Simulation summary

Formula & Case & Method & Remark & Electronic energy of the quintet relative to the triplet [eV] \\
\hline
gaseous Mo(O)Et⁻ & triplet, anion of: ethyloxomolybdenum & ωB97M-V//ωB97X-D3(BJ) & a ground state's spin is unsure & 0.09 \\
gaseous Ta(SH) & name: (sulfanyl)tantalum & PBE0-D3(BJ)//ωB97X-D3(BJ) & a ground state's spin is unsure & -0.05 \\
gaseous Ru(O)H⁺ & triplet, cation of: hydridooxoruthenium & PBE0-D3(BJ)//ωB97X-D3(BJ) & a ground state's spin is unsure & 0.09 \\
gaseous Mn(EtCp)2⁺ & triplet, cation of: bis(ethylcyclopentadienyl)manganese & PBE0-D3(BJ)//ωB97X-D3(BJ) & - & 0.32 \\
gaseous RhF5 & name: rhodium pentafluoride & r2SCAN-D4//ωB97X-D3(BJ) & - & 0.18 \\
gaseous ReOCl & name: chlorooxorhenium & r2SCAN-D4//ωB97X-D3(BJ) & - & 0.29 \\
gaseous Mo(iPrCp)H & name: hydrido(isopropylcyclopentadienyl)molybdenum & r2SCAN-D4//ωB97X-D3(BJ) & a ground state's spin is unsure & 0.07 \\
gaseous V(OH)2⁻ & triplet, anion of: dihydroxovanadium & ωB97M-V//ωB97X-D3(BJ) & a ground state's spin is unsure; spin-contaminated & 0.27 \\
gaseous MoBr(CO)2⁺ & triplet, cation of: bromodicarbonylmolybdenum & r2SCAN-D4//ωB97X-D3(BJ) & a ground state's spin is unsure & 0.39 \\
gaseous WCpH2⁻ & triplet, anion of: (cyclopentadienyl)dihydridotungsten & ωB97M-V//ωB97X-D3(BJ) & - & 0.17 \\
gaseous Ta(NEt2) & name: (diethylamido)tantalum & r2SCAN-D4//ωB97X-D3(BJ) & - & 0.17 \\
gaseous VS⁻ & triplet, anion of: vanadium monosulfide & PBE0-D3(BJ)//ωB97X-D3(BJ) & a ground state's spin is unsure & -0.02 \\